Relaxed structures from a DFT study of interstitial Cu at the Sb core of the 30° Shockley partial in AlSb (F-43m)

They can include metastable forms and reference structures, such as a clean host or a free molecule. Learned potentials proposed many of the starting structures, and made any amorphous part.

The defect in the dipole's cell (Al288CuSb288, charge -3), relaxed in r2SCAN:
577
Lattice="23.3494 -21.4254 1.0394 22.1577 21.4254 -0.9375 0 0 17.4789" pbc="T T T"
Sb 13.631 10.264 -0.375
Al 31.313 11.157 -0.383
Al 13.645 7.573 -0.301
Al 28.843 7.561 -0.262
Sb 28.808 10.231 -0.279
Al 16.169 11.14 -0.255
Sb 18.752 6.68 -0.198
Sb 26.331 6.665 -0.192
Al 21.277 7.558 -0.177
Sb 21.241 10.232 -0.199
Al 23.765 11.117 -0.207
Sb 16.183 13.819 -0.236
Sb 23.757 13.787 -0.177
Al 18.722 14.699 -0.171
Al 26.278 14.677 -0.232
Sb 26.284 17.338 -0.167
Sb 23.893 3.096 -0.091
Al 18.82 4.004 -0.121
Al 26.403 3.994 -0.125
Sb 18.775 17.374 -0.085
Al 21.314 18.274 -0.071
Al 8.854 0.355 0.043
Al 16.476 0.448 0.015
Al 24.018 0.423 0.033
Sb 13.988 -0.455 0.056
Al 14.079 -3.127 0.203
Sb 11.583 -4.032 0.289
Al 29.267 -3.131 0.259
Sb 31.913 -7.576 0.447
Al 11.639 -6.696 0.38
Sb 34.458 -3.915 0.416
Al 34.442 -6.62 0.535
Sb 9.142 -7.618 0.572
Al 6.623 -3.152 0.626
Al 37.019 -3.064 0.9
Al 4.332 0.42 0.974
Sb 44.845 -0.471 1.153
Al 42.367 0.448 1.216
Sb 37.182 -0.402 1.35
Sb 4.685 3.082 1.391
Sb 6.71 -0.593 1.466
Al 37.588 4.09 1.603
Sb 37.628 6.754 1.632
Al 7.284 3.878 1.715
Sb 7.291 6.592 1.676
Sb 35.082 3.257 1.791
Al 9.823 7.531 1.782
Al 32.601 7.624 1.771
Sb 32.581 10.28 1.776
Al 12.352 11.17 1.786
Sb 12.488 3.096 1.946
Sb 14.942 6.691 1.906
Sb 30.11 6.676 1.914
Sb 17.444 10.251 1.942
Al 27.546 11.119 1.915
Sb 27.532 13.782 1.937
Al 15.002 4.009 2.004
Al 30.171 4.001 1.99
Sb 22.548 6.666 2.014
Al 17.471 7.572 1.975
Al 25.066 7.555 1.993
Sb 25.028 10.225 1.973
Al 19.976 11.131 1.985
Sb 19.979 13.806 2.015
Al 22.51 14.696 2.02
Al 25.073 18.282 2.049
Sb 32.735 -0.462 2.11
Sb 20.104 3.11 2.079
Sb 27.667 3.099 2.064
Al 22.62 3.993 2.083
Sb 22.546 17.368 2.101
Sb 10.246 -0.479 2.237
Sb 25.307 -0.476 2.22
Sb 17.745 -0.449 2.217
Al 12.72 0.429 2.23
Al 20.246 0.437 2.21
Al 27.814 0.425 2.179
Al 17.855 -3.122 2.348
Sb 20.414 -18.299 2.397
Al 22.95 -17.411 2.388
Sb 20.472 -7.58 2.447
Sb 15.351 -4.017 2.393
Sb 22.928 -4.03 2.367
Al 25.451 -3.149 2.386
Sb 23.013 -14.731 2.464
Al 25.553 -13.86 2.509
Al 17.987 -13.802 2.495
Sb 25.564 -11.177 2.517
Sb 17.983 -11.13 2.507
Al 20.505 -10.254 2.482
Sb 28.082 -7.622 2.536
Al 15.413 -6.686 2.478
Al 22.996 -6.705 2.453
Sb 30.561 -4.026 2.487
Al 10.323 -3.146 2.479
Al 33.085 -3.085 2.532
Al 28.104 -10.309 2.606
Al 12.936 -10.248 2.589
Sb 12.905 -7.584 2.558
Al 30.607 -6.706 2.606
Al 35.047 0.718 2.603
Sb 33.177 -11.192 2.74
Sb 35.714 -7.557 2.752
Al 7.89 -6.747 2.778
Sb 7.858 -4.105 2.768
Al 38.263 -6.699 2.979
Sb 38.314 -4.019 3.06
Sb 3.031 -0.461 3.142
Al 40.877 -3.143 3.151
Al 0.561 0.442 3.275
Sb 41.127 -0.472 3.386
Al 38.639 0.403 3.489
Sb 38.81 3.106 3.737
Al 36.372 7.647 3.828
Sb 8.624 3.008 3.95
Al 33.881 4.181 3.985
Sb 11.122 6.648 3.994
Sb 33.844 6.819 3.962
Sb 13.631 10.265 3.995
Al 31.323 11.137 3.983
Al 11.147 3.952 4.09
Al 13.645 7.574 4.069
Al 28.847 7.566 4.104
Sb 28.81 10.233 4.089
Al 16.167 11.147 4.116
Sb 16.176 13.828 4.137
Al 26.282 14.688 4.135
Sb 16.302 3.121 4.214
Sb 31.438 3.103 4.162
Al 18.821 4.004 4.249
Al 26.4 3.99 4.242
Sb 18.752 6.679 4.172
Sb 26.335 6.663 4.175
Al 21.276 7.558 4.193
Sb 21.242 10.232 4.17
Al 23.766 11.12 4.163
Sb 23.762 13.789 4.191
Al 18.717 14.703 4.204
Sb 26.304 17.348 4.196
Al 31.522 0.406 4.32
Sb 23.891 3.096 4.277
Sb 18.762 17.378 4.298
Al 21.302 18.278 4.305
Sb 13.991 -0.457 4.43
Sb 21.524 -0.461 4.405
Sb 29.024 -0.473 4.408
Al 8.832 0.328 4.372
Al 16.477 0.447 4.388
Al 24.033 0.423 4.392
Sb 19.132 -4.015 4.543
Al 21.647 -3.134 4.536
Sb 24.198 -18.309 4.568
Al 19.162 -17.402 4.598
Al 26.767 -17.442 4.619
Al 19.201 -6.687 4.626
Sb 26.734 -4.049 4.597
Al 14.081 -3.129 4.575
Al 29.255 -3.136 4.637
Sb 26.816 -14.755 4.701
Sb 19.228 -14.721 4.666
Al 21.755 -13.838 4.653
Sb 21.763 -11.157 4.668
Al 24.294 -10.283 4.694
Al 16.721 -10.238 4.695
Sb 16.686 -7.569 4.662
Sb 24.267 -7.603 4.652
Al 26.798 -6.728 4.701
Sb 11.589 -4.041 4.665
Sb 29.384 -11.205 4.814
Sb 14.204 -11.116 4.767
Sb 31.917 -7.574 4.817
Al 11.64 -6.704 4.751
Sb 34.475 -3.914 4.781
Al 29.371 -13.906 4.871
Al 31.911 -10.274 4.901
Sb 9.146 -7.635 4.939
Al 34.448 -6.621 4.902
Al 6.647 -3.122 4.989
Al 37.056 -3.099 5.249
Al 35.103 0.721 5.217
Al 4.379 0.402 5.319
Sb 44.799 -0.466 5.548
Al 42.312 0.446 5.624
Sb 6.753 -0.586 5.687
Sb 37.412 -0.471 5.7
Sb 4.688 3.07 5.758
Al 37.613 4.093 5.936
Sb 7.291 6.588 6.041
Sb 37.636 6.757 5.99
Sb 35.124 3.237 6.116
Al 7.281 3.871 6.073
Al 9.821 7.527 6.15
Al 32.598 7.627 6.174
Sb 32.583 10.278 6.16
Al 12.35 11.169 6.157
Sb 12.483 3.091 6.313
Al 30.161 4.005 6.327
Sb 14.94 6.689 6.275
Sb 30.105 6.679 6.283
Al 17.469 7.57 6.343
Sb 17.444 10.248 6.308
Sb 25.028 10.223 6.342
Al 27.545 11.119 6.284
Sb 27.531 13.781 6.304
Sb 20.105 3.11 6.45
Sb 27.659 3.098 6.432
Al 14.997 4.007 6.373
Sb 22.549 6.665 6.383
Al 25.067 7.553 6.36
Al 19.976 11.127 6.353
Sb 19.982 13.802 6.381
Al 22.511 14.695 6.385
Al 25.082 18.281 6.406
Sb 32.957 -0.398 6.465
Al 22.622 3.991 6.454
Sb 22.554 17.366 6.463
Sb 10.246 -0.487 6.581
Sb 25.278 -0.48 6.603
Sb 17.753 -0.449 6.585
Al 12.716 0.422 6.604
Al 20.254 0.437 6.577
Al 27.773 0.425 6.575
Sb 22.923 -4.032 6.738
Al 17.859 -3.122 6.718
Sb 20.401 -18.3 6.772
Al 22.942 -17.412 6.762
Sb 23.01 -14.73 6.836
Sb 20.47 -7.58 6.817
Al 15.416 -6.686 6.848
Al 22.993 -6.706 6.824
Sb 15.355 -4.017 6.764
Al 25.445 -3.152 6.758
Al 10.317 -3.146 6.849
Al 25.552 -13.858 6.881
Al 17.992 -13.798 6.86
Sb 25.567 -11.174 6.888
Sb 17.984 -11.128 6.876
Al 20.505 -10.254 6.852
Sb 12.908 -7.585 6.93
Sb 28.092 -7.612 6.906
Sb 30.587 -4.003 6.852
Al 33.117 -3.048 6.89
Al 28.107 -10.302 6.978
Al 12.937 -10.248 6.964
Al 30.62 -6.689 6.974
Sb 33.177 -11.195 7.11
Sb 35.71 -7.558 7.125
Al 7.89 -6.75 7.143
Sb 7.853 -4.113 7.131
Al 38.256 -6.696 7.359
Sb 38.293 -4.014 7.457
Al 40.853 -3.132 7.531
Sb 3.058 -0.465 7.483
Al 0.593 0.44 7.625
Sb 41.027 -0.454 7.8
Al 38.533 0.484 7.945
Sb 38.791 3.159 8.121
Al 36.375 7.624 8.195
Sb 8.611 2.99 8.304
Al 33.877 4.056 8.331
Sb 33.867 6.726 8.325
Sb 11.116 6.636 8.361
Al 13.639 7.567 8.437
Sb 13.629 10.259 8.364
Al 31.318 11.139 8.35
Sb 31.401 3.128 8.521
Al 11.136 3.936 8.456
Sb 18.751 6.679 8.541
Sb 26.33 6.663 8.546
Al 28.843 7.558 8.476
Sb 21.24 10.23 8.54
Sb 28.808 10.226 8.457
Al 16.166 11.137 8.484
Al 23.763 11.116 8.532
Sb 16.181 13.817 8.503
Al 26.276 14.683 8.502
Al 31.602 0.465 8.607
Sb 16.3 3.12 8.582
Sb 23.893 3.095 8.649
Al 18.819 4.003 8.618
Al 26.402 3.992 8.614
Al 21.276 7.557 8.563
Sb 23.757 13.785 8.561
Al 18.72 14.698 8.567
Sb 26.292 17.341 8.564
Sb 29.096 -0.463 8.742
Al 8.736 0.292 8.651
Sb 18.77 17.372 8.653
Al 21.309 18.273 8.664
Sb 13.999 -0.458 8.798
Sb 21.513 -0.464 8.782
Al 16.482 0.447 8.756
Al 24.017 0.422 8.773
Sb 24.205 -18.31 8.934
Sb 19.129 -4.018 8.915
Al 14.082 -3.129 8.942
Al 21.644 -3.137 8.908
Al 19.16 -17.394 8.974
Al 26.774 -17.447 8.981
Sb 19.225 -14.713 9.038
Al 21.753 -13.834 9.024
Sb 21.765 -11.154 9.039
Sb 16.681 -7.576 9.034
Sb 24.271 -7.599 9.021
Al 19.197 -6.691 8.997
Sb 11.591 -4.04 9.032
Sb 26.742 -4.041 8.964
Al 29.267 -3.131 8.999
Sb 26.819 -14.759 9.07
Sb 14.2 -11.134 9.138
Al 24.296 -10.28 9.064
Al 16.716 -10.246 9.066
Al 11.642 -6.701 9.12
Al 26.803 -6.722 9.07
Al 29.374 -13.912 9.237
Sb 29.384 -11.21 9.184
Sb 31.913 -7.576 9.187
Sb 34.458 -3.915 9.156
Al 31.909 -10.275 9.269
Sb 9.152 -7.644 9.296
Al 34.442 -6.62 9.275
Al 6.635 -3.137 9.34
Al 37.018 -3.064 9.64
Al 4.363 0.386 9.683
Sb 44.83 -0.472 9.889
Al 42.358 0.449 9.956
Sb 6.728 -0.613 10.077
Sb 37.183 -0.402 10.091
Sb 4.684 3.056 10.126
Al 37.587 4.09 10.343
Al 7.278 3.855 10.431
Sb 7.292 6.576 10.411
Sb 37.628 6.755 10.372
Sb 35.081 3.258 10.532
Al 9.82 7.525 10.517
Al 32.602 7.622 10.513
Sb 32.581 10.278 10.519
Al 12.35 11.167 10.525
Sb 14.938 6.686 10.644
Sb 12.48 3.083 10.679
Al 14.993 4.003 10.741
Al 30.171 4.001 10.73
Sb 30.109 6.676 10.654
Al 25.064 7.55 10.732
Al 17.467 7.569 10.713
Sb 17.441 10.247 10.68
Sb 25.024 10.218 10.711
Al 19.973 11.128 10.723
Al 27.542 11.11 10.651
Sb 27.528 13.77 10.668
Sb 32.736 -0.461 10.85
Sb 20.102 3.109 10.819
Sb 27.667 3.098 10.803
Al 22.618 3.99 10.822
Sb 22.546 6.663 10.753
Sb 19.976 13.804 10.753
Al 22.506 14.693 10.754
Sb 22.542 17.366 10.834
Al 25.068 18.279 10.77
Sb 10.221 -0.488 10.9
Al 27.814 0.425 10.919
Sb 25.307 -0.476 10.961
Sb 17.744 -0.45 10.96
Al 12.698 0.41 10.96
Al 20.245 0.436 10.952
Sb 20.413 -18.298 11.137
Al 22.95 -17.41 11.125
Sb 15.351 -4.017 11.135
Sb 22.927 -4.029 11.107
Al 17.855 -3.123 11.089
Al 25.451 -3.149 11.126
Sb 23.013 -14.73 11.204
Al 25.554 -13.862 11.248
Al 17.986 -13.801 11.235
Sb 17.982 -11.13 11.247
Al 20.504 -10.254 11.222
Sb 20.471 -7.58 11.187
Al 15.413 -6.686 11.219
Al 22.995 -6.705 11.193
Sb 30.561 -4.026 11.227
Al 10.321 -3.141 11.214
Sb 25.565 -11.178 11.258
Al 28.104 -10.311 11.347
Al 12.935 -10.249 11.331
Sb 12.905 -7.584 11.301
Sb 28.083 -7.623 11.276
Al 30.607 -6.706 11.346
Al 33.085 -3.085 11.271
Al 35.047 0.719 11.343
Sb 7.874 -4.166 11.449
Sb 33.176 -11.196 11.478
Sb 35.714 -7.559 11.492
Al 7.897 -6.792 11.499
Al 38.262 -6.7 11.718
Sb 38.314 -4.02 11.8
Al 40.877 -3.143 11.891
Sb 3.019 -0.461 11.853
Al 0.553 0.44 12.002
Sb 41.128 -0.473 12.129
Al 38.639 0.403 12.232
Sb 38.811 3.105 12.477
Al 36.372 7.647 12.569
Sb 8.623 3.008 12.682
Al 33.88 4.183 12.727
Sb 11.12 6.644 12.73
Sb 33.843 6.821 12.706
Sb 13.63 10.263 12.734
Al 31.322 11.136 12.728
Al 11.15 3.949 12.823
Al 13.644 7.572 12.806
Al 28.847 7.566 12.844
Sb 28.809 10.232 12.828
Sb 31.438 3.104 12.902
Sb 18.748 6.675 12.911
Sb 26.335 6.663 12.915
Al 21.273 7.553 12.932
Sb 21.236 10.225 12.909
Al 16.166 11.145 12.855
Al 23.759 11.107 12.901
Sb 16.176 13.827 12.877
Sb 23.747 13.773 12.928
Al 18.717 14.702 12.943
Al 26.266 14.655 12.868
Sb 26.266 17.31 12.925
Sb 16.297 3.118 12.951
Sb 23.891 3.096 13.016
Al 18.817 4 12.988
Al 26.399 3.99 12.982
Sb 18.763 17.378 13.037
Al 21.304 18.276 13.041
Sb 21.524 -0.462 13.146
Sb 29.025 -0.472 13.147
Al 8.9 0.339 13.061
Al 16.466 0.445 13.128
Al 24.032 0.423 13.132
Al 31.522 0.407 13.06
Sb 13.977 -0.458 13.167
Sb 24.199 -18.311 13.306
Al 26.772 -17.451 13.344
Al 19.162 -17.402 13.338
Sb 19.132 -4.015 13.284
Sb 26.734 -4.049 13.337
Al 14.078 -3.128 13.315
Al 21.647 -3.134 13.277
Sb 26.817 -14.762 13.439
Sb 19.228 -14.721 13.406
Al 21.755 -13.838 13.393
Sb 21.763 -11.158 13.408
Al 24.294 -10.282 13.433
Al 16.72 -10.237 13.436
Sb 16.685 -7.569 13.403
Sb 24.267 -7.603 13.391
Al 19.2 -6.687 13.366
Al 26.798 -6.728 13.441
Sb 11.584 -4.037 13.402
Al 29.255 -3.136 13.376
Sb 14.203 -11.116 13.509
Al 11.637 -6.701 13.492
Sb 34.475 -3.915 13.52
Al 29.374 -13.918 13.605
Sb 29.385 -11.213 13.553
Al 31.911 -10.277 13.639
Sb 31.917 -7.577 13.556
Al 34.448 -6.622 13.642
Al 6.625 -3.275 13.639
Sb 9.144 -7.636 13.682
Al 37.056 -3.1 13.989
Sb 6.676 -0.683 14.043
Al 4.31 0.422 14.041
Al 35.104 0.72 13.958
Sb 44.808 -0.468 14.288
Sb 37.412 -0.472 14.441
Al 42.318 0.444 14.366
Sb 4.695 3.07 14.497
Al 37.613 4.093 14.676
Sb 37.636 6.756 14.73
Al 7.292 3.862 14.814
Sb 7.294 6.58 14.783
Sb 35.125 3.236 14.856
Al 9.823 7.526 14.888
Al 32.596 7.632 14.918
Sb 32.58 10.285 14.908
Al 12.35 11.168 14.896
Sb 14.94 6.689 15.014
Sb 30.104 6.681 15.024
Sb 17.444 10.248 15.048
Al 27.546 11.116 15.024
Sb 27.527 13.78 15.043
Sb 12.482 3.093 15.053
Al 14.998 4.007 15.112
Al 30.161 4.006 15.067
Sb 22.549 6.664 15.123
Al 17.469 7.57 15.083
Al 25.067 7.553 15.1
Sb 25.027 10.222 15.082
Al 19.976 11.126 15.093
Sb 19.982 13.801 15.121
Al 22.511 14.691 15.125
Al 25.085 18.265 15.146
Sb 32.957 -0.398 15.205
Sb 20.104 3.11 15.188
Sb 27.659 3.099 15.172
Al 22.621 3.991 15.193
Sb 22.553 17.365 15.202
Sb 10.212 -0.469 15.34
Sb 25.279 -0.48 15.343
Sb 17.747 -0.449 15.324
Al 12.701 0.424 15.34
Al 20.251 0.437 15.316
Al 27.774 0.426 15.315
Sb 20.404 -18.301 15.511
Al 22.944 -17.413 15.498
Sb 15.352 -4.016 15.504
Sb 22.924 -4.032 15.478
Al 25.445 -3.151 15.497
Al 17.857 -3.122 15.458
Sb 23.011 -14.732 15.575
Al 25.553 -13.859 15.617
Al 17.992 -13.799 15.6
Sb 25.567 -11.174 15.626
Sb 17.984 -11.128 15.615
Al 20.505 -10.254 15.591
Sb 20.47 -7.58 15.557
Sb 28.093 -7.614 15.644
Al 15.414 -6.685 15.589
Al 22.993 -6.706 15.564
Sb 30.587 -4.004 15.592
Al 10.318 -3.134 15.581
Al 33.117 -3.049 15.629
Al 28.108 -10.305 15.715
Al 12.935 -10.246 15.705
Sb 12.905 -7.582 15.671
Al 30.62 -6.69 15.713
Sb 33.177 -11.196 15.849
Sb 35.71 -7.558 15.864
Al 7.885 -6.749 15.887
Sb 7.843 -4.091 15.854
Al 38.256 -6.697 16.099
Sb 38.295 -4.015 16.196
Sb 3.081 -0.478 16.237
Al 40.856 -3.133 16.272
Al 0.606 0.438 16.365
Cu 6.999 -1.023 16.493
Sb 41.032 -0.454 16.541
Al 38.536 0.483 16.685
Sb 38.792 3.159 16.86
Al 36.375 7.624 16.934
Sb 8.624 3.016 17.07
Al 33.877 4.056 17.07
Sb 11.121 6.648 17.103
Sb 33.868 6.725 17.064
Al 11.153 3.953 17.2
Al 31.602 0.465 17.346
Sb 16.301 3.121 17.321
Sb 31.401 3.128 17.26
Sb 21.513 -0.463 17.52
Sb 29.096 -0.463 17.482
Al 21.644 -3.136 17.647
Sb 24.208 -18.311 17.673
Al 19.162 -17.395 17.713
Al 26.773 -17.442 17.718
Al 19.197 -6.691 17.736
Sb 19.13 -4.018 17.654
Sb 26.743 -4.042 17.703
Sb 26.819 -14.755 17.806
Sb 19.226 -14.714 17.777
Al 21.754 -13.834 17.763
Sb 21.765 -11.154 17.777
Al 24.296 -10.28 17.802
Al 16.717 -10.246 17.805
Sb 16.682 -7.576 17.773
Sb 24.271 -7.6 17.759
Al 26.803 -6.723 17.808
Sb 29.385 -11.209 17.922
Sb 14.201 -11.134 17.876
Al 29.375 -13.911 17.976
Al 31.91 -10.275 18.008
